Simulation summary

Q: What does DFT-HSE06 give for Fe3GeO4 in I-42m, #121 (on the lattice of Cu3GeO4)?
A: The theoretical bandgap is 0.00 eV.

Q: What does HSE06+D3 give for SiBr4 (tetrabromosilane) in I-43m, #217?
A: The theoretical bandgap is 5.60 eV.

Task: estimate the DFT-HSE06 result for MgGeZn4O6 in P3 (on the lattice of MgCdZn4O6) (remark: doubtful: a control may not isolate what it is meant to, or may not be quite as described).
Answer: theoretical bandgap 2.25 eV

Q: What does GW (G₀W₀@HSE06) give for InAlFe3Si3 in P-1, #2 (-2% biaxial strain in the (001) plane) (remark: doubtful)?
A: The theoretical bandgap is 1.06 eV.

Q: What does DFT-r2SCAN give for Mo7Mn in P4/mmm, #123 (+1.6% biaxial strain in the (100) plane)?
A: The theoretical bandgap is 0.00 eV.

Q: What does DFT-PBEsol give for Al5Ag2 in C2/m, #12?
A: The theoretical bandgap is 0.00 eV.

Task: estimate the HSEsol result for Bi2Au3La3AsH3 in R3, #146.
Answer: theoretical bandgap 0.78 eV

Q: What does TASK give for Zn2TlCsSb2 in P-3m1, #164?
A: The theoretical bandgap is 1.03 eV.

Q: What does DFT (LDA) give for Zn4TaSc in P6_3mc, #186?
A: The theoretical bandgap is 0.00 eV.

Task: estimate the vdW-DF-cx result for Co2WMnTi8 in C2/m, #12.
Answer: theoretical bandgap 0.00 eV

Q: What does DFT-r2SCAN give for Hf2MgO5 in Cmcm, #63 (on the lattice of MgNb2O5)?
A: The theoretical bandgap is 4.65 eV.

Task: estimate the vdW-DF3-opt1 result for Mo2PrSi2C in P4/mmm, #123 (-2.25% biaxial strain in the (001) plane) (remark: 4f levels left out).
Answer: theoretical bandgap 0.00 eV

Q: What does DFT-HSE06 give for Pb4SiC5 in R3m, #160?
A: The theoretical bandgap is 0.00 eV.

Task: estimate the DFT (LDA) result for SnHf2S5Te in P3m1, #156 (+3% biaxial strain in the (0001) plane).
Answer: theoretical bandgap 0.00 eV

Q: What does vdW-DF3-opt2 give for ordered Na0.75Li0.25O in Amm2, #38?
A: The theoretical bandgap is 2.41 eV.

Q: What does DFT (LDA) give for ordered Ba0.5Sr0.5Ga in C2, #5?
A: The theoretical bandgap is 0.00 eV.